Computed values

| Formula | Symmetry | System | Method | Specific surface energy [J/m2] |
|---|---|---|---|---|
| Sr2RuH6(110) | No. 225 | 8.0 Å thick film | PBEsol | 0.78 |
| YPt2GaGe(100) | No. 129 | 8.3 Å thick film | SevenNet-l3i5 (machine-learned potential) | 0.95 |